| Formula | Space group | System | Method | Remark | Result | expt. |
|---|---|---|---|---|---|---|
| Cd₄HgS₄Se | R3m | - | GGA-PBEsol | - | lowest zone-center optical phonon frequency (negative if imaginary) 20.35 cm^-1; orientation-averaged phonon thermal conductivity at 300 K 2.280 W/m-K; phonon thermal conductivity perpendicular to the c-axis at 300 K 2.927 W/m-K; isotopically pure lattice thermal conductivity κ_pure at 300 K, averaged over x, y and z 2.339 W/m-K | - |
| Cs₂GeCl₅I | I4mm | -0.75% isotropic strain within the (110) plane | HSE | - | calculated smallest valence-to-conduction band gap at the same k-point 2.155 eV | - |
| MgY₂Cu | P4mm | keeping the MgY₂Ag lattice | vdW-DF | - | magnetic moment per atom 0.0 μB per atom | - |
| Al₄P₃As | I-42m | -1.2% strain applied along the [001] axis | r²SCAN | - | lowest zone-center optical phonon frequency (negative if imaginary) 136.4 cm^-1; orientation-averaged phonon thermal conductivity at 300 K 51.03 W/m-K; phonon thermal conductivity perpendicular to the c-axis at 300 K 52.66 W/m-K; lattice contribution to the c-axis thermal conductivity at 300 K 47.78 W/m-K; isotopically pure lattice thermal conductivity κ_pure at 300 K, averaged over x, y and z 51.03 W/m-K | - |
| NbNi | P4/mmm | - | GGA-PBEsol | - | volume 14 Å^3/atom | - |
| V₄AuC₂S | P-6m2 | - | HSE | - | calculated band gap 0.0 eV | - |
| HfRu₂In | Immm | - | BEEF-vdW | - | density of states within about 0.4 eV of the Fermi energy 0.975 states/eV per atom | - |
| cobalt digermanide | I4/mcm | - | PBEsol+DMFT | - | calculated band gap 0.0 eV | CoGe2 (phase not stated): band gap = 0 eV (metallic, no gap) |
| Al₃P₂As | I-4m2 | - | GGA-PBEsol | - | v_t (polycrystal) 3.927 km s⁻¹; Debye temperature (elastic) 470.1 K | - |
| Au₂ZnGeSe₄ | I-4 | - | PET-OMAD-S+D3(BJ) (machine-learned potential) | - | ΔH_f -0.1 eV per atom | - |
| Zn₄Si | Im-3m | - | AM05 | - | ΔH_f 0.4 eV per atom | - |
| MnRh₂Ga | Fm-3m | -1.5% strain applied along the [001] axis | BEEF-vdW | - | magnetic moment per atom 1.0 μB per atom | - |
| Cd₂HgMgTe₄ | Pmm2 | - | HSE | - | calculated band gap 1.4 eV | - |
| Y₃CuAl₃Sn₂ | P-62m | - | optB88-vdW | - | calculated band gap 0.0 eV | - |
| Zn2SeTe | R-3m | - | PET-OMAD-S (machine-learned potential) | without LO-TO splitting | top zone-centre optical mode 175 cm^-1 | - |
| Mg2HfTiN4 | P2/m | +0.5% uniaxial strain along [001] | r²SCAN | - | calculated smallest valence-to-conduction band gap at the same k-point 0.964 eV | - |
| ZnSiPAs | I2₁2₁2₁ | - | r²SCAN | - | ΔH_f -0.3 eV per atom | - |
| Sn₃SSe₃Te₂ | P3m1 | - | rVV10 | - | density of states within about 0.2 eV of the Fermi energy 0.369 states/eV per atom; isotropic shear modulus μ (Hill approximation) 10.90 GPa; isotropic Young's modulus in the Voigt–Reuss–Hill (VRH) scheme 28.99 GPa; elastic constant C11 60.69 GPa; elastic constant C12 26.05 GPa; elastic constant C13 20.40 GPa | - |
| GaGeSb | R-3m | - | r²SCAN | metallic, and in good metals electrons carry most of the heat; the lattice part leaves out scattering by electrons, so may be too high | lowest zone-center optical phonon frequency (negative if imaginary) 43.75 cm^-1; orientation-averaged phonon thermal conductivity at 300 K 21.98 W/m-K; phonon thermal conductivity perpendicular to the c-axis at 300 K 23.38 W/m-K; lattice contribution to the c-axis thermal conductivity at 300 K 19.19 W/m-K; isotopically pure lattice thermal conductivity κ_pure at 300 K, averaged over x, y and z 23.02 W/m-K | - |
| ZnHgTe₂ | Pmn2₁ | pressure: 1 GPa | HSE | - | calculated band gap 0.9 eV | - |
| CrGa₂Te₄ | P-3m1 | - | rVV10 | - | magnetic moment per atom 0.5 μB per atom | - |
| WRu₃Si₄ | R3 | - | DFT-LDA | - | density of states within about 0.2 eV of the Fermi energy 0.571 states/eV per atom | - |
| In₆AlAs₆Sb | R3m | - | HSE | - | ΔH_f -0.3 eV per atom | - |
| PtCoO₂ | R-3m | pressure: 15 GPa | r²SCAN | - | ΔV/V_0 -5.055 % | - |
| rhombohedral molybdenum disulfide | - | +1% strain applied along the [1-100] axis | rSCAN | - | calculated band gap 1.1 eV | - |
| Rb2NaInF6 | I4/m | +3.6% biaxial strain in the (110) plane | PET-MAD-S 1.6 (machine-learned potential) | doubtful | energy relative to the unstrained structure 10.49 meV atom⁻¹; mean in-plane stress (negative in compression) 2.567 GPa | - |
| Ba₂LaTaO₆ | C2/m | -1% isotropic strain within the (001) plane | MN12-SX | - | calculated smallest valence-to-conduction band gap at the same k-point 5.303 eV | - |
| Cs₃KBeBi₂ | R3m | - | GGA-PBEsol | doubtful | ε_∞ (isotropic average) 5.692; long-wavelength index of refraction (isotropic average) 2.386 | - |
| ReB2-type ruthenium diboride | P6₃/mmc | +1% strain applied along the [0001] axis | r²SCAN | - | mean strain normal to the load axis -0.250 % | - |
| SrYAuSeTe2 | Cmcm | - | WC | doubtful: it includes the strain energy of another functional's geometry | ΔH_f -1.3 eV per atom | - |
| K₃Ta₂AsO₉ | P-3m1 | - | GGA-PBEsol | - | K_0 194 GPa | - |
| CaNi3ZnAl | P2/m | - | r²SCAN+rVV10 | - | ΔH_f -0.3 eV per atom | - |